Computed values

Calculations on tetragonal intermetallic Fe2Co3Pt (P4mm) with r²SCAN yield a density of 11.05 g/cm³, a mean distance to the nearest neighbour of 2.459 Å, a lattice constant a of 2.808 Å, a lattice constant c of 9.213 Å and a mean distance from the Pt site to its 12 nearest neighbours of 2.702 Å.
With r²SCAN, we obtain for hexagonal Mo4GaGeC2 (P-6m2) a density of 8.600 g/cm³, a mean distance to the nearest neighbour of 2.269 Å, a lattice constant a of 3.104 Å, a lattice constant c of 12.73 Å and a mean distance from the Mo site to its 3 nearest neighbours of 2.121 Å.
Calculations on FeP2 (Immm) with GGA-PBEsol yield a density of 5.271 g/cm³, a mean distance to the nearest neighbour of 2.274 Å, a lattice constant a of 3.626 Å, a lattice constant b of 3.926 Å, a lattice constant c of 5.213 Å and a mean distance from the P site to its 3 nearest neighbours of 2.289 Å. In experiments on FeP2 (Pnnm), the density is 5.12 g/cm³ (X-ray).
Calculations on BaRh3Ge2 (P6/mmm) with r²SCAN yield a density of 8.954 g/cm³, a mean distance to the nearest neighbour of 2.649 Å, a lattice constant a of 5.862 Å, a lattice constant c of 3.685 Å and a mean distance from the Ge site to its 6 nearest neighbours of 2.502 Å.
Calculations on orthorhombic Al3BP4 (Pmm2) with HSE yield a density of 2.480 g/cm³, a mean distance to the nearest neighbour of 2.182 Å, a lattice constant a of 3.664 Å, a lattice constant b of 7.431 Å, a lattice constant c of 5.303 Å and a mean distance from the Al site to its 4 nearest neighbours of 2.351 Å.
With GGA-PBEsol, we obtain for tetragonal GdTeSe2O (P4/nmm) a density of 6.961 g/cm³, a mean distance to the nearest neighbour of 2.514 Å, a lattice constant a of 4.014 Å, a lattice constant c of 13.59 Å and a mean distance from the Gd site to its 4 nearest neighbours of 2.295 Å.
Calculations on monoclinic rubidium silver fluoride RbAgF5 (C2/m) with r²SCAN yield a density of 4.297 g/cm³, a mean distance to the nearest neighbour of 2.077 Å, a lattice constant b of 4.183 Å and a β of the conventional cell of 113.4 °.
Calculations on monoclinic sodium titanium chromium sulfide Na2TiCrS4 (P2/m) with r²SCAN yield a density of 3.107 g/cm³, a mean distance to the nearest neighbour of 2.554 Å, a lattice constant a of 6.274 Å, a lattice constant b of 3.599 Å, a lattice constant c of 6.813 Å and a β of the conventional cell of 107.8 °.